{"formula": "a single Ru adatom at a B step (with a triangular microfacet) of Co(0001)", "xc": "transition-state theory on r²SCAN+rVV10 with RPBE's prefactor", "remark": "this method missed its lab check on barriers", "single-path rate of adatom descent at the step via the hopping mechanism at 25 °C [s⁻¹]": 2.7e-10, "single-path rate of adatom descent at the step via the hopping mechanism at 100 °C [s⁻¹]": 7.2e-06, "single-path rate of adatom descent at the step via the hopping mechanism at 250 °C [s⁻¹]": 0.80, "single-path rate of adatom descent at the step via the hopping mechanism at 400 °C [s⁻¹]": 500}
{"formula": "one Cu adatom at the triangular-microfaceted B step of the Au(111) surface", "xc": "transition-state theory on RPBE with r²SCAN+rVV10's prefactor", "remark": "the same calculation in r2SCAN+rVV10 missed its lab check on barriers", "single-path rate of adatom descent at the step via the hopping mechanism at 25 °C [s⁻¹]": 6.9e+06, "single-path rate of adatom descent at the step via the hopping mechanism at 100 °C [s⁻¹]": 9.2e+07, "single-path rate of adatom descent at the step via the hopping mechanism at 250 °C [s⁻¹]": 1.8e+09, "single-path rate of adatom descent at the step via the hopping mechanism at 400 °C [s⁻¹]": 9.1e+09}
{"formula": "single Cu adatom at a B-type step on Cu(111) with Co in every other edge site", "xc": "transition-state theory on r²SCAN+rVV10 with PBEsol's prefactor", "remark": "this method missed its lab check on barriers; the added element's arrangement is assumed", "single-path rate of adatom descent at the step via the hopping mechanism at 25 °C [s⁻¹]": 20000, "single-path rate of adatom descent at the step via the hopping mechanism at 100 °C [s⁻¹]": 800000, "single-path rate of adatom descent at the step via the hopping mechanism at 250 °C [s⁻¹]": 5.5e+07, "single-path rate of adatom descent at the step via the hopping mechanism at 400 °C [s⁻¹]": 5.7e+08}
{"formula": "one Ir adatom at the triangular-microfaceted B step of the Ru(0001) surface", "xc": "transition-state theory on RPBE with PBEsol's prefactor", "remark": "the same calculation in r2SCAN+rVV10 missed its lab check on barriers", "single-path rate of adatom descent at the step via the hopping mechanism at 25 °C [s⁻¹]": 840000, "single-path rate of adatom descent at the step via the hopping mechanism at 100 °C [s⁻¹]": 1.6e+07, "single-path rate of adatom descent at the step via the hopping mechanism at 250 °C [s⁻¹]": 4.5e+08, "single-path rate of adatom descent at the step via the hopping mechanism at 400 °C [s⁻¹]": 2.9e+09}
{"formula": "stepped W(110) surface with a single Ag adatom at a close-packed step", "xc": "transition-state theory on PBEsol with r²SCAN+rVV10's prefactor", "remark": "the same calculation in r2SCAN+rVV10 missed its lab check on barriers", "single-path rate of adatom descent at the step via the hopping mechanism at 25 °C [s⁻¹]": 130000, "single-path rate of adatom descent at the step via the hopping mechanism at 100 °C [s⁻¹]": 2.8e+06, "single-path rate of adatom descent at the step via the hopping mechanism at 250 °C [s⁻¹]": 9.3e+07, "single-path rate of adatom descent at the step via the hopping mechanism at 400 °C [s⁻¹]": 6.5e+08}
{"formula": "one adsorbed Ir atom at an A-type step (square microfacet) of Ir(111) with an alternating Ir–Ta step edge", "xc": "transition-state theory on r²SCAN+rVV10", "remark": "this method missed its lab check on barriers; the added element's arrangement is assumed", "single-path rate of adatom descent at the step via the hopping mechanism at 25 °C [s⁻¹]": 210, "single-path rate of adatom descent at the step via the hopping mechanism at 100 °C [s⁻¹]": 22000, "single-path rate of adatom descent at the step via the hopping mechanism at 250 °C [s⁻¹]": 4.4e+06, "single-path rate of adatom descent at the step via the hopping mechanism at 400 °C [s⁻¹]": 8.3e+07}
{"formula": "a single Rh adatom at a B step (with a triangular microfacet) of Rh(111)", "xc": "transition-state theory on PBEsol", "remark": "the same calculation in r2SCAN+rVV10 missed its lab check on barriers", "single-path rate of adatom descent at the step via the hopping mechanism at 25 °C [s⁻¹]": 160, "single-path rate of adatom descent at the step via the hopping mechanism at 100 °C [s⁻¹]": 16000, "single-path rate of adatom descent at the step via the hopping mechanism at 250 °C [s⁻¹]": 3.3e+06, "single-path rate of adatom descent at the step via the hopping mechanism at 400 °C [s⁻¹]": 6.2e+07}
{"formula": "a single Al adatom at a close-packed step of Mo(110)", "xc": "transition-state theory on PBEsol with r²SCAN+rVV10's prefactor", "remark": "the same calculation in r2SCAN+rVV10 missed its lab check on barriers", "single-path rate of adatom descent at the step via the hopping mechanism at 25 °C [s⁻¹]": 0.00021, "single-path rate of adatom descent at the step via the hopping mechanism at 100 °C [s⁻¹]": 0.42, "single-path rate of adatom descent at the step via the hopping mechanism at 250 °C [s⁻¹]": 2500, "single-path rate of adatom descent at the step via the hopping mechanism at 400 °C [s⁻¹]": 310000}
{"formula": "one Mo adatom at the triangular-microfaceted B step of the Pt(111) surface", "xc": "transition-state theory on r²SCAN+rVV10 with PBEsol's prefactor", "remark": "this method missed its lab check on barriers; the adatom is metastable, as it's lower once it enters or rearranges the surface; the slab's magnetism may be an artefact", "single-path rate of adatom descent at the step via the hopping mechanism at 25 °C [s⁻¹]": 81, "single-path rate of adatom descent at the step via the hopping mechanism at 100 °C [s⁻¹]": 12000, "single-path rate of adatom descent at the step via the hopping mechanism at 250 °C [s⁻¹]": 3.9e+06, "single-path rate of adatom descent at the step via the hopping mechanism at 400 °C [s⁻¹]": 9.3e+07}
{"formula": "one Cu adatom at the triangular-microfaceted B step of the Al(111) surface", "xc": "transition-state theory on RPBE with r²SCAN+rVV10's prefactor", "remark": "the same calculation in r2SCAN+rVV10 missed its lab check on barriers", "single-path rate of adatom descent at the step via the hopping mechanism at 25 °C [s⁻¹]": 8.6e+07, "single-path rate of adatom descent at the step via the hopping mechanism at 100 °C [s⁻¹]": 6.9e+08, "single-path rate of adatom descent at the step via the hopping mechanism at 250 °C [s⁻¹]": 7.4e+09, "single-path rate of adatom descent at the step via the hopping mechanism at 400 °C [s⁻¹]": 2.8e+10}
{"formula": "a single Cu adatom at an A step (with a square microfacet) of Ni(111)", "xc": "transition-state theory on RPBE", "remark": "the same calculation in r2SCAN+rVV10 missed its lab check on barriers", "single-path rate of adatom descent at the step via the hopping mechanism at 25 °C [s⁻¹]": 110000, "single-path rate of adatom descent at the step via the hopping mechanism at 100 °C [s⁻¹]": 3e+06, "single-path rate of adatom descent at the step via the hopping mechanism at 250 °C [s⁻¹]": 1.4e+08, "single-path rate of adatom descent at the step via the hopping mechanism at 400 °C [s⁻¹]": 1.1e+09}
{"formula": "stepped Ta(110) surface with a single Ru adatom at a close-packed step", "xc": "transition-state theory on RPBE with PBEsol's prefactor", "remark": "the same calculation in r2SCAN+rVV10 missed its lab check on barriers", "single-path rate of adatom descent at the step via the hopping mechanism at 25 °C [s⁻¹]": 3.5e-17, "single-path rate of adatom descent at the step via the hopping mechanism at 100 °C [s⁻¹]": 2.1e-11, "single-path rate of adatom descent at the step via the hopping mechanism at 250 °C [s⁻¹]": 7.7e-05, "single-path rate of adatom descent at the step via the hopping mechanism at 400 °C [s⁻¹]": 0.34}